## a-Ta2O5 slab with 4.7 surface OH per nm², reaction HfCl4 → HfCl3* + Cl*, 1.27 nm² periodic slab, gas held at 10 Pa
transition-state theory on rev-vdW-DF2//r2SCAN+rVV10 results
remark: this method missed its lab check on sticking probabilities; an unconfirmed saddle; one patch of a glass that a learned potential made; the product can fall back, so it assumes a further step that takes 1 s; the slab has a lower form; with estimated vibrations
common logarithm of the net per-site reaction rate in s⁻¹ at 150 °C, competition from other reactions ignored: -1.9
common logarithm of the net per-site reaction rate in s⁻¹ at 250 °C, competition from other reactions ignored: -1.7
common logarithm of the net per-site reaction rate in s⁻¹ at 350 °C, competition from other reactions ignored: -1.8
common logarithm of the net per-site reaction rate in s⁻¹ at 450 °C, competition from other reactions ignored: -3.3